Computed values

At the r2SCAN meta-GGA level, La_Ba in monoclinic BaN6 in P21/m (1 in 4) shows a lattice constant a of 5.339 Å, a lattice constant b of 4.254 Å, a c-axis lattice parameter of 9.701 Å, a ⟨d_NN⟩ (dopant site, 9-fold coordination) of 2.720 Å and a per-atom volume change ΔV/V_0 of -4.502 %.

According to DFT (PBEsol), Mn_Cu in tetragonal AgCuSr in I-4m2 (1 in 10) has a substitutional energy of 1.4 eV.

At the TM level, the (001) surface plane of monoclinic Al2PdPt8 in C2/m (11.9 Å film) shows an electron work function of 4.9 eV.

According to HSEsol, cubic Ge6Os7Yb4 in Im-3m has a density of states within about 0.4 eV of the Fermi energy of 0.569 states/eV per atom.

At the HSE06 hybrid DFT level, neutral v_O (next to 2 Mo and 1 Nb) in tetragonal MoNbO4 in I-4m2 (30-atom cell, from the pure elements) (remark: doubtful: it includes the strain energy of another functional's geometry) shows a defect formation enthalpy ΔH_f of 4.7 eV.

At the MS1 level, Au_Zn (site 1 of 3) in tetragonal YbZn11 in I41/amd (1 in 22) (remark: doubtful: it includes the strain energy of another functional's geometry) shows a substitutional energy of -0.7 eV.

At the PET-OMat-S (machine-learned potential) level, hexagonal TaW4Zr in P63mc shows a speed of sound (shear waves, polycrystal) of 2.120 km s⁻¹ and a Debye characteristic temperature from elastic data of 270.3 K.

According to DFT (PBEsol), Al_Si in orthorhombic Sc7Si2Te2 in Imm2 (1 in 6) has a substitutional energy of 1.3 eV.

According to ωB97X, neutral Y_In (site 2 of 3) in monoclinic In3N8Sc4Y in Pm (32-atom cell) has a calculated largest gap near E_F of 6.817 eV and a calculated gap between the highest occupied and lowest unoccupied levels of 6.817 eV.

At the DFT-LDA level, the (10-10) surface plane of trigonal Rh2RuZr3 in P-3m1 (4.0 Å film) shows a density of states within about 0.2 eV of the Fermi energy of 0.892 states/eV per atom.

At the PET-OMat-S (machine-learned potential) level, Mn2Pd6Ag in C2/m (remark: not the ground state; without LO-TO splitting) shows a maximum zone-center phonon frequency (no LO-TO splitting) of 196 cm^-1.

According to r2SCAN meta-GGA, the (100) surface plane of monoclinic Cu3In2Pd4 in C2/m (8.0 Å film) has an electron work function of 4.5 eV.

According to DFT (PBEsol), the (110) surface plane of tetragonal Ga4Rh in P-421c (10.5 Å film) has a calculated VBM–CBM gap of 0.0 eV.

At the DFT (PBEsol) level, neutral Cu_i in tetragonal FeS4Sc2 in I41/amd (28-atom cell) (remark: doubtful: a reported test of magnetic order or of stability may not show what is said of it) shows a maximum displacement of a host atom from its unrelaxed position of 2.021 Å.

At the r2SCAN meta-GGA level, the (010) surface plane of monoclinic K2S4SrZn2 in C2/m (4.0 Å film) shows a surface energy γ of 0.4 J/m^2.

At the DFT (PBEsol) level, Pb substituting for Ga (site 1 of 3) in La2Pd3InGa4 in C222 (1 in 12) shows a density of states within about 0.4 eV of the Fermi energy of 0.558 states/eV per atom.